Within r²SCAN+rVV10, a neutral Si atom on Ge's site in H-covered Ge(001)-2×1 (1.28 nm² cell) (remark: this method missed its lab check) is found to have a segregation energy from the ninth to the sixth atomic layer, negative if favourable of 0.00 eV.
Within HSE06-D3(BJ)//r²SCAN+rVV10, a neutral P atom on Si's site in Br-covered Si(001)-2×1 (2.36 nm² cell) (remark: r2SCAN+rVV10 missed its lab check; its electronic state is in doubt) is found to have a segregation energy from the ninth to the sixth atomic layer, negative if favourable of 0.01 eV and a segregation energy from the ninth atomic layer to the top atomic layer, with that site's Br gone to the gas as ½ Br2 (negative if favourable) of 0.61 eV.